Simulation summary

Task: estimate the r²SCAN+rVV10 result for the reaction O-H* + Hf(NEtMe)4 → O-Hf(NEtMe)3* + HNEtMe (Hf(NEtMe)4 = tetrakis(ethylmethylamido)hafnium) on m-ZrO2(-111) hydroxylated with 4.5 bridging OH nm⁻² (simulation cell cross-section 1.33 nm²).
Answer: Hf–O bond length of the newly formed bond in the product 1.91 Å

Q: What does r2SCAN meta-GGA give for an O atom (bonded to 3 In and 1 Zn; 3.43 Å from the defect) at an O vacancy (charge +2; the missing O was bonded to 3 In and 1 Zn; nearest metals In at 2.2 Å, Zn at 2.3 Å, In at 2.4 Å, In at 2.6 Å and Ga at 3.1 Å) in amorphous InGaZnO4 (a-InGaZnO4) (remark: not checked against measurements; a learned potential made the glass; without the cell's charged background, about 0.2 eV higher per unit of positive charge; with the core hole its sign may differ)?
A: The initial-state O 1s core-level shift (CLS) from the mean O binding energy in the defect-free film is 0.59 eV and the ΔE_B(O 1s, initial state) with respect to the same site in the defect-free cell is 0.30 eV.

Task: estimate the RPBE at r²SCAN's lattice result for interstitial O in β-Si3N4 (P63/m) (charge 0, Cs symmetry).
Answer: length of the defect's O-N bond 1.526 Å

Task: estimate the HSE06 hybrid DFT result for La-substituted wurtzite Ga0.75Sc0.25N (8.33% cation-site substitution) (fully relaxed, single Ga32Sc12La4N48 SQS) (remark: this method missed its lab check).
Answer: calculated energy gap (counting any defect levels) 3.05 eV

Q: What does PBEsol (partly with r²SCAN force constants) + T-matrix and Boltzmann transport give for an O_i center in cubic BN (q = +1, 1 unpaired spin, without phonon-carrier scattering) (remark: the same calculation in r2SCAN missed its lab check on dopants that give free carriers; the defect's scattering is probably a little low; leaves out scattering by the defect's spin or reorientation; from a small supercell, whose images affect the defect strongly)?
A: The lattice heat conductivity for 1 × 10¹⁷ defects per cubic centimetre at 300 K is 867 W/(m K), the phonon thermal conductivity at 300 K and a defect density of 1 × 10¹⁸ cm⁻³ is 853 W/(m K), the κ_lat(300 K) at a defect concentration of 1×10¹⁹ cm⁻³ is 749 W/(m K), the κ_ph (T = 300 K, N_def = 1 × 10²⁰ cm⁻³) is 451 W/(m K) and the k_L (300 K, defect conc. 1e21 cm⁻³) is 189 W/(m K).

Q: What does ωB97M-V/SMD//B3LYP-D4 give for Si-C cleavage by F⁻(aq) in Si(OH)3-CH2SiH3 (cluster model for SiC or SiCO) (4 added explicit waters, c(etchant) = 1 mol/L, along the associative path) (remark: this method missed its lab check)?
A: The Δ‡G at 25 °C (greatest increase from the reactants or any preceding local minimum) is 136.5 kJ mol⁻¹, the log10(k_Eyring/s⁻¹) per bond at 25 °C with 1 mol/L etchant is -11.1 and the log10 k_Eyring (second order, per bond, k in L mol⁻¹ s⁻¹, dilute limit, 25 °C) is -11.1.

Task: estimate the r²SCAN + SOC result for hexagonal Ni2SbTe2 (P63/mmc) (crystal structure from r2SCAN) (remark: without dispersion, so weakly bound layers or chains may lie too far apart).
Answer: mean Fermi velocity v_F 4.74 ×10⁵ m/s

Q: What does harmonic transition-state theory on optB88-vdW//rev-vdW-DF2 give for the surface reaction CH3CH2CH3(a) → CH3CH2CH2(a) + H(a) on the Si termination of TiSi(210) (unit cell axes b < c < a) (remark: the same calculation in rev-vdW-DF2 missed its lab check on barriers)?
A: The log10 k_fwd (s⁻¹) at 200 °C is 1.2, the log10 k_fwd (s⁻¹) at 300 °C is 3.0, the log10 k_fwd (s⁻¹) at 400 °C is 4.3, the log10 of the reverse rate coefficient in s⁻¹ per surface site at 300 °C, for unit coverages of the reacting species is 8.0 and the log10 γ at 300 °C, γ = reaction probability per gas-surface collision is -8.5.

Task: estimate the r²SCAN+rVV10 result for the band of the Hf-O stretch of OH bonded to Hf (mixed with the motion of the slab's own bonds; torsion of OH bonded to Hf; one mode per cell) at the reacting site before the step O-H* + HfCl4 → O-HfCl3* + HCl on hydroxylated (-111) surface of monoclinic HfO2 with 2.3 terminal OH/nm² and 2.3 bridging OH/nm² (supercell cross-section 1.3 nm²) (remark: not checked against measurements; less sure, as it couples to atoms that were held).
Answer: infrared intensity per cell for polarization perpendicular to the surface 1.3 km/mol

Q: What does RPBE//rev-vdW-DF2 give for the decomposition of chemisorbed or physisorbed Ti(NH)Cl to surface-bound TiNCl and H on N/Ti-terminated TiN(100) (remark: the barrier may be too low, as DFT didn't follow the whole path)?
A: The reaction barrier measured from the adsorbed reactant is 0.98 eV.

Q: What does B3LYP-D4/C-PCM give for the first transition state for Y–O bond cleavage in YCl2(H2O)-OY(OH)2(H2O) (Y2O3 cluster model) by HCl in water (3 further explicit waters, etchant at 1 mol/L, its parts already together, a path on which the metal first binds the new group; at this point: Y-Cl forms)?
A: The length of the Y–O bond to the leaving group is 2.263 Å, the modulus of the imaginary frequency ω_i is 59 1/cm, the Y-Cl distance (forming bond) is 3.623 Å and the forming bond–leaving group bond angle is 69 deg.

Q: What does DD-PBE0 on HSE06 geometries give for a vacancy of Ga next to a vacancy of N in wurtzite GaN (P63mc) (charge +3, spin 3/2, about Cs symmetry, nucleus: Ga with 4 N at 1.93 to 1.94 Å, 1.93 Å from the atom with the most spin) (remark: a state with opposed spins is lower; the ground state is unsure)?
A: The ⁶⁹Ga quadrupole coupling constant is -6.12 MHz and the spin density integrated over the atom's Voronoi cell is -0.004 electrons.